Formula & Case & Functional & Remark & Result \\
\hline
α-cristobalite SiO2(101) slab with single (Q3) silanols at a coverage of 4.9 nm⁻² & C atom (in C13H17Hf; bonded to 3 H and Hf) of the adsorbed product of the step O-H* + Hf(MeCp)2Me(OMe) → O-Hf(MeCp)2Me* + MeOH, 0.61 nm⁻² coverage & r2SCAN+rVV10 & the product may have lower forms & C-H bond length (min) 1.09 Å; maximum bond distance r_max(C–H) 1.10 Å; internuclear distance of the carbon-hafnium bond 2.26 Å; z coordinate relative to the highest non-hydrogen atom of the slab without adsorbate 1.9 Å \\
amorphous InGaZnO4 & O atom (bonded to 1 In and 2 Zn; 3.22 Å from the defect) at an O vacancy holding one H (charge +1; as H on metal; the missing O was bonded to 1 In and 3 Zn; nearest metals Zn at 1.8 Å, Zn at 2.0 Å, In at 2.2 Å, Zn at 2.6 Å and Ga at 3.3 Å) & HSE06 on r2SCAN geometries & such values missed their lab check; a learned potential made the glass & ¹⁷O quadrupolar coupling constant C_Q 5.53 MHz \\